Computed values

Formula & Space group & Theory & Remark & Highest phonon wavenumber at q = 0 (without LO–TO splitting) [cm-1] \\
\hline
Nb$_5$CN$_4$ & R-3m & PET-OMat-S (machine-learned potential) & without LO-TO splitting & 652 \\
Sr$_2$CaRhS$_6$ & P2$_1$/c & PET-OMat-S (machine-learned potential) & without LO-TO splitting & 436 \\